DFT results

| Formula | Space group | System | experimental value | Method | Result |
|---|---|---|---|---|---|
| Ru2Si3 | P-4c2 | on the lattice of Pt2Si3 | unstrained Ru2Si3 (tetragonal (high-temperature), P-4c2): band gap = 0.44 eV (high-temperature phase, from resistivity, resistivity vs temperature) | HSE06 | calculated E_g (direct) 0.511 eV |
| As2Ga3P | I-4m2 | - | - | evGW0@r²SCAN | calculated E_g (direct) 2.023 eV |
| N2O | Pnma | at 6 GPa | - | HSE06+D3 | calculated E_g (direct) 7.375 eV |
| BiScTe3 | P-1 | - | - | B3PW91 | calculated E_g (direct) 1.982 eV |
| Cd5S2Te4Zn | Cm | +3% biaxial strain in the (001) plane, other dimensions held | - | HSE06 | calculated E_g (direct) 1.221 eV; mean in-plane stress (negative in compression) 2.810 GPa |
| cubic perovskite O3PbTi | - | - | - | r²SCAN+rVV10 | calculated E_g (direct) 1.942 eV |
| CdZn3SnO6 | R3m | +2.25% shear strain between [1-100] and [0001] | - | HSE06 | calculated E_g (direct) 1.309 eV |
| Au5F8In | C2/m | - | - | HSE06 | calculated E_g (direct) 2.083 eV |
| HfPbS3 | R-3c | - | - | sX-LDA | calculated E_g (direct) 1.700 eV |
| O6Sc2SrTi | P4/mmm | on the lattice of SrSc2HfO6 | - | HSE06 | calculated E_g (direct) 1.181 eV |
| CClF3 | Cmc21 | at 4 GPa | - | r²SCAN+D3(BJ) | calculated E_g (direct) 7.205 eV |
| Pt2S6SeSn2Te | P1 | - | - | HSE06+D3(BJ) | calculated E_g (direct) 1.420 eV; hole conductivity effective mass (directional harmonic mean) 0.451 mₑ |
| Pb2ZrTiN4 | P4mm | - | - | M05-2X | calculated E_g (direct) 3.666 eV |
| C6H6F8O6 | C2/c | at 1 GPa | - | HSE06+D3(BJ) | calculated E_g (direct) 6.641 eV |
| La2BiSbO4Te2 | Amm2 | - | - | PBEsol | calculated E_g (direct) 1.106 eV |
| Ba2GeTe3 | P-3m1 | - | - | mBEEF | calculated E_g (direct) 1.556 eV |